{"compound": "aqueous oxidation of the Si-H bond of Si-H on the dimer of a nine-atom cage cut from Si(100) and capped with H (a cluster model of silicon) by H2O2", "system": "3 further explicit waters, etchant at 1 mol/L, multistep oxidation", "method": "ωB97M-V/C-PCM//B3LYP-D4", "remark": "this method missed its lab check", "effective activation Gibbs energy at 25 °C (maximum rise above the lowest preceding minimum, reactants included) [kJ mol⁻¹]": 142.9, "common logarithm of the transition-state theory (TST) rate per bond per second in 1 molar etchant at 25 °C": -12.2}
{"compound": "the aqueous cleavage of the Si-N bond of Si(CH2SiH3)(OH)2-NHSiH3 (a cluster model of SiCN) by OH⁻", "system": "3 further explicit waters, etchant at 1 mol/L, associative path", "method": "ωB97M-V/C-PCM//B3LYP-D4", "remark": "this method missed its lab check; ωB97M-V's Si-N barriers are far below those from measured etch rates", "effective activation Gibbs energy at 25 °C (maximum rise above the lowest preceding minimum, reactants included) [kJ mol⁻¹]": 71.2, "common logarithm of the transition-state theory (TST) rate per bond per second in 1 molar etchant at 25 °C": 0.3}
{"compound": "the aqueous cleavage of the Si-Ge bond of Si(OSiH3)3-GeH3 (a cluster model of SiGe under its native oxide) by water", "system": "3 further explicit waters, in pure water, associative path", "method": "r²SCAN-D4/SMD//B3LYP-D4", "remark": "this method missed its lab check; ωB97M-V's barriers for Ge and SiGe are far above those from measured etch rates", "effective activation Gibbs energy at 25 °C (maximum rise above the lowest preceding minimum, reactants included) [kJ mol⁻¹]": 88.7, "log10 k (Eyring, per bond, k in s⁻¹, 25 °C, pure water)": -2.7}
{"compound": "Si–H oxidation reaction between Si(OH)F2-H and H2O2 in water", "system": "3 further explicit waters, etchant at 1 mol/L, multistep oxidation", "method": "ωB97M-V/C-PCM//B3LYP-D4", "remark": "this method missed its lab check", "effective activation Gibbs energy at 25 °C (maximum rise above the lowest preceding minimum, reactants included) [kJ mol⁻¹]": 98.4, "common logarithm of the transition-state theory (TST) rate per bond per second in 1 molar etchant at 25 °C": -4.4}
{"compound": "Si-N bond-breaking reaction in wet etching of silicon nitride (modeled as a Si(NHSiH3)3-NH2 cluster) by aqueous OH⁻ with N(CH3)4⁺", "system": "3 further explicit waters, etchant at 1 mol/L, its parts already together, associative path", "method": "ωB97M-V/C-PCM//B3LYP-D4", "remark": "this method missed its lab check; ωB97M-V's Si-N barriers are far below those from measured etch rates", "effective activation Gibbs energy at 25 °C (maximum rise above the lowest preceding minimum, reactants included) [kJ mol⁻¹]": 53.0, "log10(k_Eyring/s⁻¹) per bond at 25 °C with 1 mol/L pre-associated etchant": 3.5}
{"compound": "Si-O cleavage in Si(OH)3-OPO(OH)2 (cluster model of PSG, etchant: OH⁻, solvent: water)", "system": "3 further explicit waters, etchant at 1 mol/L, associative path", "method": "ωB97M-V/C-PCM//B3LYP-D4", "remark": "this method missed its lab check", "effective activation Gibbs energy at 25 °C (maximum rise above the lowest preceding minimum, reactants included) [kJ mol⁻¹]": 45.1, "common logarithm of the transition-state theory (TST) rate per bond per second in 1 molar etchant at 25 °C": 4.9}
{"compound": "the aqueous cleavage of the Si-N bond of Si(NH2)3-NHBH2 (a cluster model of SiBN) by F⁻", "system": "3 further explicit waters, etchant at 1 mol/L, associative path", "method": "r²SCAN-D4/SMD//B3LYP-D4", "remark": "this method missed its lab check; ωB97M-V's Si-N barriers are far below those from measured etch rates", "effective activation Gibbs energy at 25 °C (maximum rise above the lowest preceding minimum, reactants included) [kJ mol⁻¹]": 98.9, "common logarithm of the transition-state theory (TST) rate per bond per second in 1 molar etchant at 25 °C": -4.5}
{"compound": "Ge–Ge bond rupture on OH⁻ attack in aqueous medium (germanium represented by the cluster Ge(GeH3)3–GeH3)", "system": "3 further explicit waters, etchant at 1 mol/L, direct path with no adduct", "method": "ωB97M-V/SMD//B3LYP-D4", "remark": "this method missed its lab check; ωB97M-V's barriers for Ge and SiGe are far above those from measured etch rates", "effective activation Gibbs energy at 25 °C (maximum rise above the lowest preceding minimum, reactants included) [kJ mol⁻¹]": 121.6, "common logarithm of the transition-state theory (TST) rate per bond per second in 1 molar etchant at 25 °C": -8.5, "log k_2 (Eyring, per bond, k_2 in M⁻¹ s⁻¹, 25 °C, infinite dilution)": -8.5}
{"compound": "the aqueous cleavage of the Al-O bond of Al(OH)2(H2O)-OAl(OH)2(H2O) (a cluster model of Al2O3) by HCl", "system": "3 further explicit waters, etchant at 1 mol/L, its parts already together, a path on which the metal first binds the new group", "method": "ωB97M-V/C-PCM//B3LYP-D4", "remark": "this method missed its lab check; the metal has fewer neighbors than in many solids, so may react far more easily than its film; the metal may hold too few waters; ωB97M-V's barriers on metals are below measured ones; forms with a further bridge, which can be much lower, were left out", "effective activation Gibbs energy at 25 °C (maximum rise above the lowest preceding minimum, reactants included) [kJ mol⁻¹]": 60.2, "log10(k_Eyring/s⁻¹) per bond at 25 °C with 1 mol/L pre-associated etchant": 2.2}
{"compound": "aqueous-phase Ge–H bond breaking by F⁻ attack on a Ge(GeH3)2(OH)–H cluster representing germanium", "system": "3 further explicit waters, etchant at 1 mol/L, direct path with no adduct", "method": "LC-ωPBE-D3(BJ)/SMD//B3LYP-D4", "remark": "this method missed its lab check; rough, as its top isn't a saddle; ωB97M-V's barriers for Ge and SiGe are far above those from measured etch rates", "effective activation Gibbs energy at 25 °C (maximum rise above the lowest preceding minimum, reactants included) [kJ mol⁻¹]": 156.8, "common logarithm of the transition-state theory (TST) rate per bond per second in 1 molar etchant at 25 °C": -14.7}
{"compound": "Si–Si backbond rupture by OH⁻ in an aqueous medium at a Si(100) site modeled as SiH(OH)-Si on an edge of a Si10 cage with H termination", "system": "3 further explicit waters, etchant at 1 mol/L, associative path", "method": "ωB97M-V/C-PCM//B3LYP-D4", "remark": "this method missed its lab check", "effective activation Gibbs energy at 25 °C (maximum rise above the lowest preceding minimum, reactants included) [kJ mol⁻¹]": 56.5, "common logarithm of the transition-state theory (TST) rate per bond per second in 1 molar etchant at 25 °C": 2.9}
{"compound": "cleavage of the Si-N bond in Si(NH2)2(OH)-NHSiH3 (Si3N4 cluster model) by aqueous HF in the presence of H3PO4", "system": "3 further explicit waters, etchant at 1 mol/L, its parts already together, an alternative to the lowest path found, associative path", "method": "LC-ωPBE-D3(BJ)/SMD//B3LYP-D4", "remark": "this method missed its lab check; ωB97M-V's Si-N barriers are far below those from measured etch rates", "effective activation Gibbs energy at 25 °C (maximum rise above the lowest preceding minimum, reactants included) [kJ mol⁻¹]": 74.7}
{"compound": "the aqueous cleavage of the Si-O bond of Si(OH)3-OAs(OH)2 (a cluster model of arsenic-doped oxide) by H3PO4", "system": "3 further explicit waters, etchant at 1 mol/L, an alternative to the lowest path found, associative path", "method": "PBE0-D3(BJ)/SMD//B3LYP-D4", "remark": "this method missed its lab check", "effective activation Gibbs energy at 25 °C (maximum rise above the lowest preceding minimum, reactants included) [kJ mol⁻¹]": 64.9}
{"compound": "nucleophilic cleavage of the Si–Cl bond in Si(SiH3)3–Cl (a cluster model for Si following a halogen etch) by the F⁻ anion in aqueous media", "system": "4 further explicit waters, etchant at 1 mol/L, associative path", "method": "ωB97M-V/C-PCM//B3LYP-D4", "remark": "this method missed its lab check; rough, as its top isn't a saddle", "effective activation Gibbs energy at 25 °C (maximum rise above the lowest preceding minimum, reactants included) [kJ mol⁻¹]": 33.4, "common logarithm of the transition-state theory (TST) rate per bond per second in 1 molar etchant at 25 °C": 6.9}
{"compound": "HF2⁻ attack on a Si(NH2)3-NHBH2 cluster representing SiBN with Si–N bond rupture in aqueous medium", "system": "3 further explicit waters, etchant at 1 mol/L, an alternative to the lowest path found, associative path", "method": "ωB97M-V/C-PCM//B3LYP-D4", "remark": "this method missed its lab check; ωB97M-V's Si-N barriers are far below those from measured etch rates", "effective activation Gibbs energy at 25 °C (maximum rise above the lowest preceding minimum, reactants included) [kJ mol⁻¹]": 98.4}
{"compound": "oxidation of the Ga–As bond in GaAs (modeled as the cluster Ga(OH)2(H2O)-AsH2) by H2O2 together with H3O⁺ in water", "system": "3 further explicit waters, etchant at 1 mol/L, its parts already together, an alternative to the lowest path found, one-step oxidation", "method": "LC-ωPBE-D3(BJ)/SMD//B3LYP-D4", "remark": "this method missed its lab check; a closed shell was kept, though an open one is lower; the metal has fewer neighbors than in many solids, so may react far more easily than its film; the metal may hold too few waters; ωB97M-V's barriers on metals are below measured ones", "effective activation Gibbs energy at 25 °C (maximum rise above the lowest preceding minimum, reactants included) [kJ mol⁻¹]": 153.5}